crystal  space group  system  method  remark  result
Cs$_{2}$LiBi intermetallic  Cmcm, orthorhombic  neutral Li vacancy (V$_\text{Li}$), 32 atoms per supercell  HSE06  -  calculated widest band gap in the vicinity of the Fermi level 0.556 eV; calculated gap between the highest occupied and lowest unoccupied levels 0.000 eV
ordered Nb$_{5}$Mo$_{0.5}$W$_{0.5}$  C2/m, monoclinic  -  PBEsol  -  mean interatomic distance between molybdenum and its 8 nearest neighbouring atoms 2.801 Å; mean interatomic distance between tungsten and its 8 nearest neighbouring atoms 2.808 Å
Hg$_{3}$P$_{2}$Cl$_{2}$  P$\bar{1}$, triclinic  -  vdW-DF-C09  -  calculated band-gap energy 1.4 eV
Sn$_{2}$Pb$_{3}$Se$_{2}$Te$_{3}$  R3m, rhombohedral  -  PET-OMat-S (machine-learned potential)  -  G$_{H}$ 13.56 GPa; isotropic Young's modulus in the Voigt–Reuss–Hill (VRH) scheme 35.84 GPa; c$_{11}$ 60.34 GPa; c$_{12}$ 24.16 GPa; c$_{13}$ 25.15 GPa; c$_{33}$ 38.29 GPa
Mg$_{5}$Y intermetallic  P4/mmm, tetragonal  (101) slab, 6.7 Å thick  TM  doubtful: it includes the strain energy of another functional's geometry  surface energy σ 1.1 J/m2
La$_{2}$Au$_{2}$Cu$_{3}$Pt intermetallic  Cm, monoclinic  -  r2SCAN  -  mean density of states in a window of roughly ±0.4 eV centred on E$_{F}$ 0.420 states/eV per atom; formation energy referenced to the Cmcm phases of LaAuCu$_{2}$ and LaAuPt$_{2}$ -63.98 meV per atom
In$_{9}$SnBi$_{2}$ intermetallic  P4/mmm, tetragonal  neutral In vacancy (V$_\text{In}$) (site 2 of 4), 24 atoms per supercell  r2SCAN  -  mean density of states in a window of roughly ±0.4 eV centred on E$_{F}$ 0.503 states/eV per atom
MgCu$_{2}$Zn$_{4}$ intermetallic  I4/mmm, tetragonal  -  LDA  -  mean density of states in a window of roughly ±0.4 eV centred on E$_{F}$ 0.295 states/eV per atom
calcium hafnium nitride CaHf$_{3}$N$_{4}$  P6$_{3}$/mmc, hexagonal  Zr-for-Hf substitution (Zr$_\text{Hf}$) (site 1 of 2), Zr doping level: 5.56%  r2SCAN  -  unit-cell parameter a 3.231 Å; cell length c 21.71 Å; average nearest-neighbor distance at the 6-coordinate dopant site 2.332 Å; per-atom volume change ΔV/V$_{0}$ 0.214 %
Cs$_{5}$HBr$_{4}$  Fmmm, orthorhombic  Cl-for-Br substitution (Cl$_\text{Br}$) (site 2 of 2), 1 out of 12  r2SCAN  doubtful: the cells may differ in a second way, such as a distortion that only some of them made, so their differences needn't come from the stated change  average nearest-neighbor distance at the 6-coordinate dopant site 3.566 Å
Mg3Ga2SnO8  Cm  neutral Ga vacancy (site 2 of 2), 28-atom cell  HSE06  -  average outward movement of the atoms coordinating the defect site 0.136 Å; maximum atomic displacement in the host lattice 0.412 Å
MnCuGa intermetallic  P6$_{3}$/mmc, hexagonal  -  r2SCAN  -  mean density of states in a window of roughly ±0.4 eV centred on E$_{F}$ 0.470 states/eV per atom; spin polarization P close to the Fermi level -39.58 %; largest on-site spin moment 3.415 μ_B
Ir$_{3}$Rh intermetallic  -  thin (111)-oriented layer, roughly 9 Å in thickness, outermost Rh sites occupied by Co  PBEsol  -  mean density of states in a window of roughly ±0.2 eV centred on E$_{F}$ 1.147 states/eV per atom; spin polarization P close to the Fermi level 4.89 %; largest on-site spin moment 1.373 μ_B
lutetium scandium carbide Lu$_{5}$Sc$_{3}$C$_{6}$  P1, triclinic  -  PBEsol  -  bulk modulus B$_{0}$ 109 GPa
Zn$_{2}$Cd$_{5}$STe$_{6}$  P1, triclinic  neutral interstitial S (S$_\text{i}$), 28-atom supercell, referenced to the pure elements  SG4  doubtful: it includes the strain energy of another functional's geometry  ΔE$_{f}$ 0.7 eV
cobalt gold antimonide Co$_{3}$AuSb$_{12}$  R$\bar{3}$, rhombohedral  neutral Sb vacancy (V$_\text{Sb}$) (next to 2 Co), 32 atoms per supercell  r2SCAN  -  mean density of states in a window of roughly ±0.4 eV centred on E$_{F}$ 0.340 states/eV per atom